## Br atom transfer from adsorbed SiBrI$_{3}$ to the Si-terminated (112) surface of tetragonal MoSi$_{2}$, leaving SiI$_{3}$*
RPBE//rev-vdW-DF2 results
energy of the transition state relative to the gas-phase reactant: 0.40 eV

## the reactant complex of the gas-phase reaction CH3CH2OH + Si(OCH3)(OSiH3)3 → Si(OH)(OSiH3)3 + CH3CH2OCH3, singlet; second reactant: a molecular model of a methoxy group; surface modeled: silica
r²SCAN-D4//ωB97X-D3(BJ) results
remark: not checked against measurements
enthalpy at 298 K relative to the separated reactants: -30.1 kJ/mol

## gas-phase reaction Zr(NMe2)4 + HF → ZrF(NMe2)3 + HNMe2
ωB97M(2)//PBE0-D3(BJ) results
remark: not checked against measurements; the reactants first form a complex; the barrier from the reactants' complex may be much higher
activation enthalpy at 298 K (one step, from separated reactants): -49.3 kJ/mol

## Mo substituting for Ru in amorphous Ru$_{46}$W$_{28}$N$_{26}$, site average
r2SCAN results
remark: not checked against measurements; a learned potential made the glass; only 1 site gave a value; sites were chosen for an easy hop of the host's atom
binding energy to a neighbouring Ru vacancy (positive if they attract): 0.06 eV
activation energy of the vacancy hop relative to Ru's own (barrier difference less binding): -0.69 eV

## thermal atomic layer deposition of CoSi on the Co/Si-terminated (100) surface of CoSi by sequential exposure to Co(acac)3, SiH$_{4}$ and H$_{2}$, doses: 10 Pa for 2 s then 100 Pa for 10 s then 100 Pa for 10 s, with 5 s purges, acac: acetylacetonate
a mean-field microkinetic model on optB88-vdW//rev-vdW-DF2 (worse than guessing on published processes) results
remark: this model missed its lab check; the model has no sink for the precursor's carbon, so any that stays limits growth; no growth of CoSi, with solid SiC favoured; that may be false, as this functional puts deposition too far uphill
net Co growth per cycle (200 °C): 0.00 atoms/nm²
net Si growth per cycle (200 °C): 0.00 atoms/nm²

## SiI$_{2}$CH$_{2}$CHCH$_{2}$* on Ni/Si-terminated NiSi(111)
rev-vdW-DF2 results
shortest bond from adsorbate C to surface Si: 1.92 Å
shortest bond from adsorbate Si to surface Ni: 2.19 Å
shortest bond from adsorbate I to surface Si: 2.77 Å
longest C-C bond length within the adsorbate: 1.55 Å
C-Si bond length within the adsorbate: 1.90 Å
longest Si-I bond length within the adsorbate: 2.68 Å

## tetragonal PbTiO$_{3}$ (P4mm, No. 99), P$_\text{i}$ center
r²SCAN with HSE06 band edges results
remark: a lower state may be missing; an unsure finite-size correction; a charge may not be stable; such peaks were too low in GaN
emission peak if radiative (electron capture at charge +4): 0.82 eV

## a-InGaZnO$_{4}$ at a low density of 4.75 g/cm³, In atom (bonded to 5 O; 3.21 Å from the defect) at interstitial H (charge -1; as H on metal; nearest metals Ga at 1.6 Å, In at 2.3 Å, Zn at 2.7 Å, Ga at 3.0 Å and Ga at 3.0 Å)
LAK on r²SCAN geometries results
remark: such values missed their lab check, which had only other elements; a learned potential made the glass; usually not the lowest form at this charge; includes a lasting rearrangement of the glass
quadrupole coupling C_Q of ¹¹⁵In: -136 MHz

## [In(C$_{6}$H$_{4}$O$_{2}$)(H$_{2}$O)$_{4}$]+ (solvent: water), octahedral, singlet, ligand bound by 2 phenolic O; ligand, in any protonation state: catecholate
B3LYP-D4/C-PCM with no outer waters results
O-H bond length of the most positive H: 0.974 Å
zero-point energy: 484.4 kJ/mol
coordination number of In: 6

## hydroxylated α-Al2O3(0001), with 15.3 bridging OH per nm², reaction O-H* + WF6 → O-WF5* + HF (first ligand exchange), 1.37 nm² cell
transition-state theory on HSE06-D3(BJ)//r²SCAN+rVV10 results
remark: r2SCAN+rVV10 missed its lab check on barriers; the products lie above the transition state
log10 of the rate constant of crossing the barrier in s⁻¹ (from an intermediate, 100 °C): 9.0
log10 of the rate constant of crossing the barrier in s⁻¹ (from an intermediate, 200 °C): 10.0
log10 of the rate constant of crossing the barrier in s⁻¹ (from an intermediate, 300 °C): 10.7
log10 of the rate constant of crossing the barrier in s⁻¹ (from an intermediate, 400 °C): 11.2

## amorphous indium-gallium oxide (2:1 In:Ga), O atom (bonded to 2 In and 2 Ga; 3.76 Å from the defect) at interstitial H (charge -1; as H on metal; nearest metals In at 1.8 Å, In at 2.2 Å, Ga at 2.3 Å, In at 2.6 Å and Ga at 3.5 Å)
r2SCAN results
remark: not checked against measurements; a learned potential made the glass; usually not the lowest form at this charge; without the cell's charged background, about 0.2 eV higher per unit of positive charge; with the core hole its sign may differ
initial-state O 1s binding-energy shift (relative to its element's mean in the defect-free film): -0.23 eV
initial-state O 1s binding-energy shift (relative to the same atom without the defect): -0.04 eV

## (2×2)-O_hcp/Ru(0001) at θ_O = 0.25, surface O atom (bonded to 3 Ru, and to Hf of the adsorbate; 0.2 Å above the adsorbate-free surface's top heavy atom) beside intact adsorbed HfCl4, surface coverage 0.99 nm⁻²
PBEsol ΔSCF on r²SCAN+rVV10 geometries results
remark: its lab check passed, but had no case like this
core-level O 1s binding energy (from the Fermi level, calibrated to one measured line): 531.06 eV